Calculations on monoclinic CsCuPdF6 (C2/c) with r²SCAN yield a formation energy from the elements of -2.0 eV/atom.